Computed values

AlMn₂La₂Na₂O₁₀ (I4mm) by r2SCAN -> ΔEf -2.61 eV atom⁻¹